barium bismuth tantalum oxide Ba2BiTaO6 (space group R-3), +1.6% biaxial strain in the (0001) plane, other dimensions held
functional: PBEsol
mean in-plane stress σ∥ (positive = tensile): 4.800 GPa

cadmium mercury telluride CdHgTe2 (space group P-4m2)
functional: PBE
remark: without LO-TO splitting
highest Γ-point phonon frequency: 143 cm⁻¹